We ran r²SCAN+rVV10 with HSE06 band edges on As_Se in orthorhombic diantimony triselenide (space group Pnma, no. 62) (Wyckoff 4c, x = 0.37, y = 0.25, z = 0.55, in the chemical potential limit that most favors the defect) and found that its formation energy with Fermi level at valence band top (charge +1) is 0.05 eV, its formation energy with Fermi level at valence band top (charge 0) is 1.03 eV and its formation energy with Fermi level at valence band top (charge -1) is 1.20 eV.
When the (10-11) surface of Ba7CaIr2O12 (space group R32) (ending in Ba over O, from the bulk band edges) is calculated with HSE06 (remark: The ionisation energy lies outside the usual range, so it may be wrong), the electron affinity is 2.28 eV.
We ran r²SCAN+U on the (10-14) calcite-type chromium orthoborate surface (terminated by O over CrBO) and found that its surface energy is 1.22 J/m2.
When V_Ti⁰ in AlN4Ti3 (space group Pm-3m, no. 221) (titanium chemical potential at its upper limit) is calculated with r²SCAN, the unrelaxed formation energy is 3.41 eV and the change of net moment is 0.0 μB.